DFT results

Nickel at the iron position (Ni_Fe) (14-fold site) in Fe8CN (space group #225) (12.5% Ni substitution) was studied in LAK, where its density of states N(E) averaged over approximately EF ± 0.4 eV equals 0.598 states/eV per atom, its spin polarization near EF equals -59.59 %, its total spin moment ms of the cell equals 20.16 μ_B and its maximum local spin moment equals 3.134 μ_B.
Ta2N (ditantalum nitride) (space group #162) was studied in DFT-r2SCAN, where its density of states N(E) averaged over approximately EF ± 0.4 eV equals 0.340 states/eV per atom, its G_Hill equals 158.2 GPa, its aggregate Young's modulus Y (VRH) equals 403.9 GPa, its elastic modulus C11 equals 502.0 GPa, its elastic modulus C12 equals 185.9 GPa and its elastic modulus C13 equals 209.4 GPa. When Ta2N (P63/mmc) is measured, the Young's modulus is 350 GPa (as-sputtered, less dense than annealed film, on sapphire, nanoindentation).